DFT results

* CuAg₄ (P4/nmm), (100) face, 8.6 Å thick: HSE06 work function 4.15 eV
* Ga₇N₃P₄ (Cm): r2SCAN lattice constant a 6.197 Å, lattice constant b 10.73 Å, lattice constant c 20.65 Å
* Sc5IrIn4 (P4/mmm), (110) surface, 6.7 Å film: PBEsol mean distance to the nearest neighbour 2.966 Å, distance between the film's outermost nuclei 4.667 Å, shortest distance between two atoms 2.598 Å
* Pt₅Sc₂Ge (Pbam): PBEsol density of states within about 0.4 eV of the Fermi level 0.550 states/eV per atom